Computed values

When an isolated neutral Mn–Tc atom pair (lowest electronic state found, relative to the separate atoms) is calculated with scalar-relativistic MP2 (remark: not checked against measurements), the interaction energy at a separation of 0.7 Å is 527.9 eV, the interaction energy at a separation of 0.8 Å is 290.9 eV, the interaction energy at a separation of 0.9 Å is 165.1 eV, the interaction energy at a separation of 1 Å is 94.71 eV, the interaction energy at a separation of 1.1 Å is 53.02 eV and the interaction energy at a separation of 1.2 Å is 27.23 eV. We ran scalar-relativistic Hartree-Fock on an isolated pair of neutral K and Sr atoms (lowest electronic state found, relative to the separate atoms) (remark: not checked against measurements) and found that its interaction energy at a separation of 0.6 Å is 776.3 eV, its interaction energy at a separation of 0.7 Å is 493.6 eV, its interaction energy at a separation of 0.8 Å is 327.7 eV, its interaction energy at a separation of 0.9 Å is 219.8 eV, its interaction energy at a separation of 1 Å is 148.4 eV and its interaction energy at a separation of 1.1 Å is 104.7 eV.